Calculated properties

At the HSE level, interstitial Ni in monoclinic HfO2 in P21/c (charge -1, spin 1/2, about C1 symmetry, nucleus: Hf with 7 O at 2.04 to 2.29 Å, 4.24 Å from the atom with the most spin) (remark: hardly checked against measurements for such a metal; this charge is never the stable one; the orbital term is left out, and may be large; the isotropic part lacks core polarization) shows a ¹⁷⁷Hf HFC principal value A$_{ii}$ (lowest in magnitude) of 40.1 MHz, a principal component of A(¹⁷⁷Hf) with the second-largest magnitude of 41.0 MHz and a ¹⁷⁷Hf HFC principal value A$_{ii}$ (greatest in magnitude) of 43.8 MHz.